{"compound": "In₂MgGeN₄", "space_group": "I-42m, tetragonal", "system": "electrons", "method": "HSE06 + spin-orbit coupling", "thermoelectric power (TEP) at 300 K with doping of 1e+18 per cubic centimetre [uV/K]": -268, "thermoelectric power (TEP) at 300 K with doping of 1e+19 per cubic centimetre [uV/K]": -103, "thermoelectric power (TEP) at 300 K with doping of 1e+20 per cubic centimetre [uV/K]": -27}
{"compound": "Zn₂GeTe₄", "space_group": "I-42m, tetragonal", "system": "holes", "method": "r²SCAN + spin-orbit coupling", "remark": "The undoped crystal's own electrons and holes change the coefficient by 10 μV/K or more up to 10¹⁸ per cm³ at 600 K and up to 10¹⁹ at 900 K, and the second set's often at heavier doping and lower temperature too. Those values hang on the gap, and on giving electrons and holes the same relaxation time. r2SCAN usually makes a gap too narrow. HSE06 gives these bands a gap of 0.88 eV", "thermoelectric power (TEP) at 300 K with doping of 1e+18 per cubic centimetre [uV/K]": 482, "thermoelectric power (TEP) at 300 K with doping of 1e+19 per cubic centimetre [uV/K]": 288, "thermoelectric power (TEP) at 300 K with doping of 1e+20 per cubic centimetre [uV/K]": 119, "thermoelectric power (TEP) at 300 K with doping of 1e+21 per cubic centimetre [uV/K]": 34}
{"compound": "MgAlBO4", "space_group": "Pnma", "system": "electrons", "method": "HSE06 + spin-orbit coupling", "thermoelectric power (TEP) at 300 K with doping of 1e+18 per cubic centimetre [uV/K]": -394, "thermoelectric power (TEP) at 300 K with doping of 1e+19 per cubic centimetre [uV/K]": -205, "thermoelectric power (TEP) at 300 K with doping of 1e+20 per cubic centimetre [uV/K]": -63}
{"compound": "NdCsS₂", "space_group": "R-3m, rhombohedral", "system": "electrons", "method": "r²SCAN + spin-orbit coupling", "thermoelectric power (TEP) at 300 K with doping of 1e+18 per cubic centimetre [uV/K]": -521, "thermoelectric power (TEP) at 300 K with doping of 1e+19 per cubic centimetre [uV/K]": -325, "thermoelectric power (TEP) at 300 K with doping of 1e+20 per cubic centimetre [uV/K]": -144, "thermoelectric power (TEP) at 300 K with doping of 1e+21 per cubic centimetre [uV/K]": -38}
{"compound": "monoclinic silicon arsenide", "system": "electrons", "method": "HSE06 + spin-orbit coupling", "thermoelectric power (TEP) at 300 K with doping of 1e+18 per cubic centimetre [uV/K]": -492, "thermoelectric power (TEP) at 300 K with doping of 1e+19 per cubic centimetre [uV/K]": -299, "thermoelectric power (TEP) at 300 K with doping of 1e+20 per cubic centimetre [uV/K]": -144, "thermoelectric power (TEP) at 300 K with doping of 1e+21 per cubic centimetre [uV/K]": -62}
{"compound": "Ba3Si6O9N4", "space_group": "P3", "system": "holes", "method": "r²SCAN + spin-orbit coupling", "remark": "The holes are so heavy that they may hop rather than move in bands, which the calculation assumes", "thermoelectric power (TEP) at 300 K with doping of 1e+18 per cubic centimetre [uV/K]": 753, "thermoelectric power (TEP) at 300 K with doping of 1e+19 per cubic centimetre [uV/K]": 555, "thermoelectric power (TEP) at 300 K with doping of 1e+20 per cubic centimetre [uV/K]": 356, "thermoelectric power (TEP) at 300 K with doping of 1e+21 per cubic centimetre [uV/K]": 154}
{"compound": "HfPbS₃", "space_group": "Pnma, orthorhombic", "system": "holes", "method": "HSE06 + spin-orbit coupling", "thermoelectric power (TEP) at 300 K with doping of 1e+18 per cubic centimetre [uV/K]": 508, "thermoelectric power (TEP) at 300 K with doping of 1e+19 per cubic centimetre [uV/K]": 313, "thermoelectric power (TEP) at 300 K with doping of 1e+20 per cubic centimetre [uV/K]": 141, "thermoelectric power (TEP) at 300 K with doping of 1e+21 per cubic centimetre [uV/K]": 35}
{"compound": "CaGeF₆", "space_group": "Fm-3m, cubic", "system": "electrons", "method": "r²SCAN + spin-orbit coupling", "thermoelectric power (TEP) at 300 K with doping of 1e+18 per cubic centimetre [uV/K]": -442, "thermoelectric power (TEP) at 300 K with doping of 1e+19 per cubic centimetre [uV/K]": -249, "thermoelectric power (TEP) at 300 K with doping of 1e+20 per cubic centimetre [uV/K]": -89, "thermoelectric power (TEP) at 300 K with doping of 1e+21 per cubic centimetre [uV/K]": -21}
{"compound": "Sr(NO₃)₂ (strontium nitrate)", "space_group": "Pa-3, cubic", "system": "holes", "method": "HSE06 + spin-orbit coupling", "remark": "The holes are so heavy that they may hop rather than move in bands, which the calculation assumes", "thermoelectric power (TEP) at 300 K with doping of 1e+18 per cubic centimetre [uV/K]": 798, "thermoelectric power (TEP) at 300 K with doping of 1e+19 per cubic centimetre [uV/K]": 599, "thermoelectric power (TEP) at 300 K with doping of 1e+20 per cubic centimetre [uV/K]": 400, "thermoelectric power (TEP) at 300 K with doping of 1e+21 per cubic centimetre [uV/K]": 199}
{"compound": "orthorhombic BaF2", "space_group": "Pnma", "system": "electrons", "method": "HSE06 + spin-orbit coupling", "thermoelectric power (TEP) at 300 K with doping of 1e+18 per cubic centimetre [uV/K]": -478, "thermoelectric power (TEP) at 300 K with doping of 1e+19 per cubic centimetre [uV/K]": -284, "thermoelectric power (TEP) at 300 K with doping of 1e+20 per cubic centimetre [uV/K]": -122, "thermoelectric power (TEP) at 300 K with doping of 1e+21 per cubic centimetre [uV/K]": -32}
{"compound": "ZnAg₂Ba₂O₂Se₂", "space_group": "Cmce, orthorhombic", "system": "electrons", "method": "r²SCAN + spin-orbit coupling", "thermoelectric power (TEP) at 300 K with doping of 1e+18 per cubic centimetre [uV/K]": -331, "thermoelectric power (TEP) at 300 K with doping of 1e+19 per cubic centimetre [uV/K]": -151, "thermoelectric power (TEP) at 300 K with doping of 1e+20 per cubic centimetre [uV/K]": -42}
{"compound": "MgIn₂S₄ (magnesium indium sulfide)", "space_group": "Fd-3m, cubic", "system": "holes", "method": "HSE06 + spin-orbit coupling", "thermoelectric power (TEP) at 300 K with doping of 1e+18 per cubic centimetre [uV/K]": 756, "thermoelectric power (TEP) at 300 K with doping of 1e+19 per cubic centimetre [uV/K]": 559, "thermoelectric power (TEP) at 300 K with doping of 1e+20 per cubic centimetre [uV/K]": 365, "thermoelectric power (TEP) at 300 K with doping of 1e+21 per cubic centimetre [uV/K]": 184}
{"compound": "ordered Cd₀.₅Zn₀.₅Te", "space_group": "Cm, monoclinic", "system": "holes", "method": "r²SCAN + spin-orbit coupling", "thermoelectric power (TEP) at 300 K with doping of 1e+18 per cubic centimetre [uV/K]": 439, "thermoelectric power (TEP) at 300 K with doping of 1e+19 per cubic centimetre [uV/K]": 254, "thermoelectric power (TEP) at 300 K with doping of 1e+20 per cubic centimetre [uV/K]": 106, "thermoelectric power (TEP) at 300 K with doping of 1e+21 per cubic centimetre [uV/K]": 31}
{"compound": "ScOCl", "space_group": "Pmmn", "system": "electrons", "method": "r²SCAN + spin-orbit coupling", "thermoelectric power (TEP) at 300 K with doping of 1e+18 per cubic centimetre [uV/K]": -649, "thermoelectric power (TEP) at 300 K with doping of 1e+19 per cubic centimetre [uV/K]": -451, "thermoelectric power (TEP) at 300 K with doping of 1e+20 per cubic centimetre [uV/K]": -256, "thermoelectric power (TEP) at 300 K with doping of 1e+21 per cubic centimetre [uV/K]": -108}
{"compound": "Pb₂ZrTiO₆ (PZT 50/50)", "space_group": "Cm, monoclinic", "system": "holes", "method": "HSE06 + spin-orbit coupling", "thermoelectric power (TEP) at 300 K with doping of 1e+18 per cubic centimetre [uV/K]": 441, "thermoelectric power (TEP) at 300 K with doping of 1e+19 per cubic centimetre [uV/K]": 246, "thermoelectric power (TEP) at 300 K with doping of 1e+20 per cubic centimetre [uV/K]": 88, "thermoelectric power (TEP) at 300 K with doping of 1e+21 per cubic centimetre [uV/K]": 56}
{"compound": "Sr3SiO", "space_group": "Imma", "system": "holes", "method": "HSE06 + spin-orbit coupling", "thermoelectric power (TEP) at 300 K with doping of 1e+18 per cubic centimetre [uV/K]": 363, "thermoelectric power (TEP) at 300 K with doping of 1e+19 per cubic centimetre [uV/K]": 201, "thermoelectric power (TEP) at 300 K with doping of 1e+20 per cubic centimetre [uV/K]": 86, "thermoelectric power (TEP) at 300 K with doping of 1e+21 per cubic centimetre [uV/K]": 23}